First-principles data

PBEsol gives the (110) face of ordered Sr<sub>2.5</sub>Ca<sub>0.5</sub>Zn<sub>2</sub> (P4/mmm, No. 123) (8.2 Å thick film) an E<sub>surf</sub> of 0.58 J m⁻².
r²SCAN+rVV10 predicts that the (010) surface of Ti3Ir2NiInAl2 (Amm2) (12.5 Å film) has an E<sub>surf</sub> of 3.03 J m⁻².